First-principles data

formula, system, theory, remark, result
dissociation of adsorbed CH₂OH into adsorbed HCHO and H on Ru(0001), -, harmonic transition-state theory on rev-vdW-DF2, this method missed its lab check on barriers, "lg(k_fwd/s⁻¹) at 200 °C 7.8; lg(k_fwd/s⁻¹) at 300 °C 8.8; lg(k_fwd/s⁻¹) at 400 °C 9.5; log₁₀(k_−1/s⁻¹), reverse step, per site with θ = 1 for each reacting adsorbate, T = 300 °C 3.9"
CH₂CHCHO/Cu(111), -, detailed balance with unit sticking on rev-vdW-DF2, this method missed its lab check on binding energies, log10(kd/s⁻¹) for desorption at 200 °C 9.6; log10(kd/s⁻¹) for desorption at 300 °C 11.0; log10(kd/s⁻¹) for desorption at 400 °C 11.9
gaseous SF2Cl, name: chlorodifluorosulfur, ωB97X-D3(BJ), -, zero-point vibrational energy 0.172 eV
"GaN(0001) with NH₂ on three of every four top Ga atoms and NH₃ on the fourth, with adsorbed H₂O", "coverage 0.95 per nm², intact", r2SCAN+rVV10, the slab has an unscreened polarization field, "adsorbate charge state from Bader charge analysis (net charge, electron gain negative) -0.05 e; change in vacuum level on adsorption 0.06 eV"